bare RuAl(110), C atom (bonded to 3 H and C, and to Ru of the surface) of intact adsorbed acetylacetone (enol), coverage 1.00 per nm² by r2SCAN on r2SCAN+rVV10 geometries => Bader atomic charge q(C) in the electronic ground state -0.04 e, Bader charge on C in the core-hole state, including the charge of the hole -1.11 e, change in adsorbate Bader electron population from the ground state to the core-hole state (overestimates electron transfer) 0.64